At the HISS level, As2 Se3 [C2/m] (+3% [100] uniaxial strain) shows a computed lowest direct band-gap energy E_dir of 1.396 eV. Experiment gives unstrained As2 Se3 (phase not stated) a smallest direct gap of 2.0 eV (single crystal, 300 K, optical absorption).
According to PET-OMat-S (machine-learned potential), As6 B7 N1 [R3] has a Voigt–Reuss–Hill shear modulus of 132.2 GPa, a VRH-averaged elastic modulus E of 305.2 GPa, a C11 of 329.8 GPa, a C12 of 60.28 GPa, a C13 of 46.61 GPa and a C33 of 358.1 GPa.
According to GGA-PBEsol, B4 Ta1 Zr1 [P6/mmm] (m/n superlattice, m = 1, n = 1) has an out-of-plane (c-axis) ρλ product of 9.761 10⁻¹⁶ Ω m².
According to r²SCAN, ordered Mg0.5Hg0.5Si0.5Ge0.5As2 [I-4] has a formation energy from the elements of -0.2 eV atom⁻¹.